DFT results

Compound & Symmetry & Theory & ΔE(VB1–VB2) [eV] \\
\hline
BaBeP2O7 & P-1 & r2SCAN meta-GGA & 0.20 \\
AuBiOS & No. 4 & r2SCAN meta-GGA & 0.55 \\
strontium bromapatite (Sr5P3O12Br) & - & r2SCAN meta-GGA & 0.00 \\
C7H5Br2NO2 & No. 2 & r²SCAN+rVV10 & 0.00 \\
AgCuIn2Te4 & I-4 & r²SCAN+rVV10 & 0.00 \\
C28H24O4S4 & P-1 & r²SCAN+rVV10 & 0.05 \\
CsNa2Au3Sb2 (cesium sodium gold antimonide) & No. 166 & r²SCAN+rVV10 & 0.00 \\
Cd2Ba2O2TeS & No. 156 & r²SCAN+rVV10 & 0.00 \\
C10H10Cl2O3 & No. 4 & r²SCAN+rVV10 & 0.00 \\
BaTe4O9 & No. 15 & r2SCAN meta-GGA & 0.00 \\
aravaipaite (Pb3AlF9·H2O) & No. 2 & r2SCAN meta-GGA & 0.24 \\
Rb8I3BrCl4 & No. 166 & r²SCAN+rVV10 & 0.00 \\
Ba3Hf2O5S2 & I4/mmm & r2SCAN meta-GGA & 0.00 \\
Rb2NiSb2 & Cmcm & r²SCAN+rVV10 & 0.26 \\
TlLaSe2 (thallium lanthanum selenide) & No. 194 & r²SCAN+rVV10 & 0.69 \\
Sr2OBrCl & No. 12 & r²SCAN+rVV10 & 0.01 \\
Bi14O16(SeO4)5 & C2 & r2SCAN meta-GGA & 0.00 \\
Rb3PrTb2Se6 (rubidium praseodymium terbium selenide) & No. 12 & r²SCAN+rVV10 & 0.00 \\
Tm2Tl3SbS6 & No. 12 & r²SCAN+rVV10 & 0.54 \\
defect chalcopyrite In2HgTe4 & - & r²SCAN+rVV10 & 0.00 \\
RbKNiH6 (rubidium potassium nickel hydride) & No. 156 & r²SCAN+rVV10 & 0.25 \\
TlH5P2O8 & No. 15 & r2SCAN meta-GGA & 0.00 \\
ZnCsPO4 & No. 33 & r2SCAN meta-GGA & 0.00 \\
C16H22ORu & No. 2 & r²SCAN+rVV10 & 0.00 \\